A Ga atom (bonded to 4 O at 1.81 to 1.94 Å) (the lower in coupling of 2 such) in InGaZnO4 in a low-density amorphous state at 4.75 g/cm³ (quenched, defect-free, sample ID 1) was studied in r2SCAN with semicore states (remark: such values missed their lab check; a learned potential made the glass; the sign means little, as η is near 1), where its quadrupole coupling C_Q of ⁷¹Ga equals -23.3 MHz.